Calculated properties

Calculations on Si vacancy in SiP2O7 (space group P63/m) with r2SCAN with HSE06 band edges yield a unpaired electrons (charge -4) of 0.00. Calculations on the (01-12) surface of Hf2Ru3Sb2 (space group R3m) (ending in half a plane of Ru over 2 Sb, from the bulk band edges) with DFT-HSE06 yield an ionization potential of 4.51 eV. With DFT-r2SCAN, we obtain for the (1 1 0) surface of monoclinic In1 Pt2 Sr2 (space group No. 15) (Pt-terminated, with Sr beneath) a work function of 3.10 eV. With DFT-r2SCAN, we obtain for the (100) surface of Zr9Pt11 (space group I4/m) (ending in Zr over Zr and 2 Pt) a work function of 3.56 eV. Calculations on the (1 1 0) surface of tetragonal Al21 Pt8 (space group No. 88) (Al-terminated, with Pt, Al, 2 Al (out of 3 Al) and Pt beneath and, on the other side, terminated by Al (out of 3 Al), with Al, PtAl and Al beneath) with DFT-r2SCAN yield a mean surface energy of 1.52 J/m² and a mean tensile surface stress averaged over directions of 1.3 N/m. With r2SCAN with HSE06 band edges, we obtain for Li_Zn in rhombohedral Cd1 Se5 Zn4 (space group No. 160) (3a (0, 0, 0.4)) a transition level above valence band (0/-1) of 0.12 eV and a transition level below conduction band (0/-1) of 1.79 eV. Calculations on the (0 0 1) surface of monoclinic Bi1 S2 (space group No. 4) (Bi-terminated, with S beneath) with r2SCAN+rVV10 yield an empty surface states below conduction bottom of 0.30 eV and a tensile surface stress averaged over directions of 0.7 N/m. With DFT-HSE06, we obtain for the Al_Si–F_O center in zircon-type ZrSiO4 a net spin moment (charge +1) of 1 μB, a net spin moment (charge 0) of 0 μB and a net spin moment (charge -1) of 1 μB.